mBEEF gives 1T-NbSe2 [P-3m1] a DOS within ~0.2 eV of E_F of 0.597 states/eV per atom and an average v_F of 4.554 10⁵ m/s.